{"compound": "Cu", "system": "(001) in-plane biaxial strain of -0.75%", "method": "ADP (force field)", "energy relative to the unstrained cell [meV/atom]": 0.501, "mean in-plane stress, positive in tension [GPa]": -0.924}
{"compound": "cubic Mg₂Si", "space_group": "Fm3̄m", "system": "under uniaxial strain of -2.4% in the [111] direction", "method": "DFT (PBEsol)", "energy relative to the unstrained cell [meV/atom]": 4.282, "uniaxial stress, positive in tension [GPa]": -2.704}